Computed values

- phosphosilicate glass (PSG) with P:Si = 1:8 (Si32P4O74 model), reaction P-O + CH3OH → P-OCH3 + H-O of one molecule with one P-O bond, one P–O site (1.59 Å) chosen for a low transition state, P attacked and bonded to 4 O, O leaving and bonded to 1 P and 1 Si at 136° to the bond, in the reactant state with the molecule beside it: r2SCAN+rVV10 (remark: the glass is a bond-switching model) Bader effective charge of the P being attacked 3.76 e, AIM charge on the departing oxygen atom -1.60 e, atoms-in-molecules (AIM) net charge of the molecule's oxygen -1.16 e, Bader charge of the transferred hydrogen 0.60 e